Simulation summary

Q: What does SevenNet-0+D3(BJ) (machine-learned potential) give for monoclinic LuO₄Ta (P2₁, #4)?
A: The G_Hill is 86.13 GPa, the Young's modulus (Voigt–Reuss–Hill average) is 222.4 GPa, the ν_VRH is 0.291, the longitudinal sound velocity vl (polycrystalline) is 5.387 km/s, the vt (polycrystal) is 2.924 km/s and the Debye temperature from elastic constants is 429.9 K.

Q: What does DFT-PBEsol give for rhombohedral Co₃RuSi₄ (R3, #146) (+2% (0001) biaxial strain, out-of-plane dimension fixed)?
A: The net magnetic moment μ is 0.11 Bohr magnetons per atom.